DFT results

Calculations on C3 V4 (space group Cmmm, #65) with r²SCAN yield a lattice constant a of 5.755 Å, a b-axis length of 8.239 Å, a c of 2.912 Å, a ρ of 5.769 g/cm³, an average nearest-neighbor distance of 2.016 Å and a shortest interatomic distance involving V of 1.995 Å. With HSE06+D3, we obtain for Hf2 Se6 Sn1 (space group P-3m1, #164) (under biaxial strain of +0.5% in the (0001) plane) a lattice constant a of 3.782 Å, a c of 19.00 Å, a ρ of 6.698 g/cm³, an average nearest-neighbor distance of 2.676 Å, a shortest Hf–X distance (X in the first shell) of 2.669 Å and a first-shell Hf bond distance (max.) of 2.670 Å. Calculations on As2 Se3 (space group R-3m, #166) (under biaxial strain of +3.6% in the (0001) plane) with HSE06+D3 yield a lattice constant a of 3.877 Å, a c of 27.19 Å, a ρ of 5.444 g/cm³, an average nearest-neighbor distance of 2.671 Å, a shortest Se–X distance (X in the first shell) of 2.636 Å and a first-shell Se bond distance (max.) of 2.809 Å. As measured, unstrained As2 Se3 (monoclinic, P21/c) has a density of 4.85 g/cm³ (single crystal, 293 K). With r²SCAN, we obtain for As1 C2 Si1 Ti4 (space group P-6m2, #187) a lattice constant a of 3.130 Å, a c of 12.34 Å, a ρ of 5.052 g/cm³ and an average nearest-neighbor distance of 2.268 Å. Calculations on Ir1 Pt4 (space group I4/m, #87) with r²SCAN yield a lattice constant a of 6.203 Å, a c of 3.913 Å, a ρ of 21.45 g/cm³, an average nearest-neighbor distance of 2.756 Å and a mean Ir–neighbor distance (12 nearest neighbors) of 2.766 Å. With r²SCAN, we obtain for Ca1 Cd1 F2 H2 O2 (space group Pm, #6) a lattice constant a of 4.869 Å, a b-axis length of 3.500 Å, a c of 5.545 Å, a ρ of 3.945 g/cm³, an average nearest-neighbor distance of 1.505 Å and a cell angle beta (conventional cell) of 90.33 deg. With r²SCAN, we obtain for H1 I2 K1 (space group C2/c, #15) a lattice constant a of 11.05 Å, a b-axis length of 6.059 Å, a c of 10.50 Å, a ρ of 3.085 g/cm³, an average nearest-neighbor distance of 2.226 Å and a cell angle beta (conventional cell) of 115.8 deg. Calculations on Ni1 V5 (space group Cmmm, #65) with r²SCAN yield a lattice constant a of 2.998 Å, a b-axis length of 12.16 Å, a c of 4.183 Å, a ρ of 6.827 g/cm³, an average nearest-neighbor distance of 2.506 Å and a shortest Ni–X distance (X in the first shell) of 2.506 Å.